Computed values

Crystal, Space group, System, Theory, Density of states within about 0.4 eV of the Fermi energy [states/eV per atom]
Sc₃RhAu₂, "P4/mmm, tetragonal", -, r²SCAN+rVV10, 0.620
La3Sn4Bi, I4/mcm, "neutral Sn-on-Bi antisite, 32-atom cell", LDA, 0.534
RuIrO4, I41md, "neutral Ru vacancy, 24-atom cell", HISS, 0.206
BaPt2Ga2, I4/mmm, "K substituting for Ba, 1 in 5", HSE06, 0.430